Simulation summary

## zinc-blende GeSi(110), hydrogen-terminated film, 7.8 Å thick
optB88-vdW results
conduction band minimum below the vacuum level: 3.38 eV

## zinc-blende gallium(III) arsenide(110) in F-43m, cubic, 6.0-Å-thick slab
HSE03 results
conduction band minimum below the vacuum level: 4.68 eV
experiment: electron affinity = 4.07 eV (single crystal, (110) face, photoelectric threshold minus gap)

## Al₈SSe₃Te₄, two-dimensional (2D) nanosheet
HSE06@PBE results
remark: doubtful
conduction band minimum below the vacuum level: 3.42 eV

## Ge₂SiSn(11-20) in R3m, rhombohedral, hydrogen-terminated film, 6.3 Å thick
LDA results
conduction band minimum below the vacuum level: 3.42 eV

## GeSb₂Se₂Te₂ in R3m, rhombohedral, two-dimensional (2D) nanosheet, 1 monolayer
r²SCAN+rVV10 results
remark: doubtful
conduction band minimum below the vacuum level: 4.68 eV

## GaAlNP in P3m1, (11-20) surface, 3.5 Å film
RPBE results
conduction band minimum below the vacuum level: 3.00 eV

## chalcopyrite copper gallium selenide(110), 7.9-Å-thick slab
PBEsol results
conduction band minimum below the vacuum level: 4.03 eV
experiment: CuGaSe2 (I-42d): electron affinity = 4 eV

## Nb₂O₅ (niobia) in Pmmn, orthorhombic, (010)-oriented surface, 6.4-Å-thick slab
HSE06@PBE results
conduction band minimum below the vacuum level: 3.25 eV
experiment: Nb2O5 (phase not stated): electron affinity = 4.25 eV (from conduction band minimum versus vacuum)